With LAK, we obtain for Ga$_{7}$P$_{4}$As$_{3}$ (R3m) (keeping the In$_{7}$P$_{4}$As$_{3}$ lattice) a theoretical bandgap energy of 0.00 eV.

With MACE-MPA-0 (machine-learned potential), we obtain for delta-niobium nitride a relative energy vs. the wurtzite polymorph of -156.2 meV per atom.

With SevenNet-l3i5 (machine-learned potential), we obtain for AlMoCo$_{6}$ (P-6m2) (+1.6% isotropic strain within the (11-20) plane) a volume per atom of 11.6 A^3/atom.

With PBE, we obtain for YTaAg3Ga3 (P-4m2) (+1.5% biaxial strain in the (110) plane) a theoretical bandgap energy of 0.00 eV.

With SevenNet-0 (machine-learned potential), we obtain for K$_{2}$Au$_{2}$I$_{3}$F$_{3}$ (Fmm2) a lowest zone-centre optic mode frequency (negative when imaginary) of -34.94 cm-1.

Calculations on Cu$_{2}$FCl (P4/mmm) with PBE+D3(BJ) (remark: doubtful) yield a D(E) averaged from about 0.2 eV below to about 0.2 eV above E$_{F}$ of 0.107 states/eV per atom.

Calculations on Cd$_{3}$SSe$_{2}$ (Cc) with SevenNet-0 (machine-learned potential) yield a volume per atom of 28.7 A^3/atom.

Calculations on AgAuSn$_{8}$ (C222) with PBEsol (remark: doubtful: it includes the strain energy of another functional's geometry) yield a formation energy of -0.07 eV atom⁻¹.

Calculations on YLaSi2O7 (C2) (on the lattice of YLuSi2O7) with PBEsol (remark: doubtful) yield a theoretical bandgap energy of 4.96 eV.

With PBE0, we obtain for TlInN$_{2}$ (P3m1) a theoretical smallest valence-to-conduction band gap at the same k-point of 0.820 eV.

With LDA, we obtain for ScGa$_{2}$AlN$_{4}$ (Cmm2) a hole effective mass (harmonic mean over directions) of 0.447 m0.

Calculations on WFeCo3Cu3 (P-4m2) with LDA yield a theoretical bandgap energy of 0.00 eV.

Calculations on NbTi$_{3}$O$_{8}$ (C2/m) (+2.4% isotropic strain within the (001) plane) with r2SCAN yield a maximum local spin moment of 0.269 μ_B.

Calculations on TiNb (Cmmm) with PBE yield a formation energy of 0.04 eV atom⁻¹.

With MACE-MPA-0 (machine-learned potential), we obtain for K$_{4}$NaCl$_{5}$ (R-3m) (-1.2% isotropic strain within the (0001) plane) an energy relative to the unstrained structure of 0.770 meV per atom and a mean biaxial stress (tension positive) of -0.338 GPa.

Calculations on BaCaRe$_{2}$H$_{18}$ (P-3m1) (uniaxially strained by +3.6% along [0001]) with PBE yield an electron band mass of 1.56 m0.